Simulation summary

MACE-MPA-0 (machine-learned potential) gives cubic ZnPb<sub>3</sub> (space group No. 221) a θ<sub>D</sub> from the mean sound velocity of 98.43 K.
r2SCAN meta-GGA predicts that the (110) surface of ZrGeSi (space group F222) (6.6 Å film) has a DOS near E<sub>F</sub> (about ±0.4 eV) of 0.495 states/eV per atom.
GGA-PBEsol predicts that monoclinic LiGaSeS (space group No. 8) has a heat of formation of -0.84 eV atom⁻¹.
GGA-PBE gives monoclinic Li<sub>3</sub>Zn<sub>2</sub>SbO<sub>6</sub>(0 1 0) (space group No. 12) (t<sub>film</sub> = 4.6 Å) an average nearest-neighbor distance of 1.965 angstrom, a separation of the film's two opposite outermost atomic planes of 2.821 angstrom and a minimum atomic pair distance r<sub>min</sub> of 1.928 angstrom.
DFT-LDA predicts that orthorhombic B<sub>3</sub>As<sub>2</sub>Sb(1 0 0) (space group No. 44) (t<sub>film</sub> = 6.9 Å) has an average nearest-neighbor distance of 2.050 angstrom, a separation of the film's two opposite outermost atomic planes of 5.693 angstrom and a minimum atomic pair distance r<sub>min</sub> of 2.000 angstrom.
DFT-LDA gives the point defect Sn<sub>Ga</sub> in rhombohedral ScGaAl<sub>2</sub>O<sub>6</sub> (space group No. 146) (1 of 4 replaced) an a of 4.966 angstrom, a lattice constant c of 13.48 angstrom, a mean dopant-site bond length (CN = 6) of 2.187 angstrom and a per-atom volume change ΔV/V<sub>0</sub> of 2.689 %.
r2SCAN meta-GGA predicts that the point defect Sn<sub>Ta</sub> in C14 Laves phase TaFe<sub>2</sub> (1 of 12 replaced) (remark: doubtful) has a total magnetization of the cell of 48.73 μB.
r2SCAN meta-GGA gives the point defect V<sub>Nb</sub><sup>0</sup> in layered LiNbO<sub>2</sub> (calculated in a cell of 32 atoms) (remark: doubtful: the moment doesn't fit the electron count, so bands are partly filled on this k-mesh) a total magnetization of the cell of 1.123 μB and a largest local magnetic moment (spin contribution) of 0.147 μB.
Experiment gives GaSb (F-43m) a longitudinal speed of sound of 4.3 km/s, a transverse speed of sound of 2.52 km/s and a Debye temperature of 265 K. GGA-PBEsol predicts that GaSb has a polycrystalline P-wave velocity of 3.949 km/s, a transverse acoustic velocity v<sub>T</sub> in polycrystalline form of 2.224 km/s and a θ<sub>D</sub> from the mean sound velocity of 238.8 K.
r2SCAN meta-GGA gives anti-CdI2-type Ti2O (space group P-3m1) an atomic volume of 12.1 Å^3/atom.
GGA-PBEsol predicts that Na2AlGaF8 (space group Amm2) has a calculated bandgap energy of 5.63 eV.
PET-OMAD-S (machine-learned potential) gives a neutral As vacancy in TaAs (space group P-6m2) (36-atom cell, As-rich) a defect formation enthalpy ΔH<sub>f</sub> of 3.96 eV.
PET-MAD-S 1.6+D3(BJ) (machine-learned potential) gives a 2D form of triclinic As<sub>2</sub>S<sub>3</sub> (space group No. 2) (1 monolayer) a cleaving energy of 0.29 J/m2.
PBE+D3 gives the point defect Ag<sub>Zn</sub> in rhombohedral ZnGeN<sub>2</sub> (space group No. 160) (14.3% Ag-doped) a total magnetization of the cell of 0.935 μB and a largest local magnetic moment (spin contribution) of 0.159 μB.
r²SCAN+D3(BJ) gives the point defect V<sub>Ga</sub><sup>0</sup> (site 4 of 4) in trigonal Ga<sub>4</sub>Se<sub>3</sub>S (space group No. 156) (calculated in a cell of 32 atoms) (remark: doubtful: the moment doesn't fit the electron count, so bands are partly filled on this k-mesh) a total magnetization of the cell of 0.556 μB and a largest local magnetic moment (spin contribution) of 0.047 μB.
HSE03 gives wurtzite BeSe(11-20) (t<sub>film</sub> = 7.3 Å) an ionisation energy of 6.70 eV.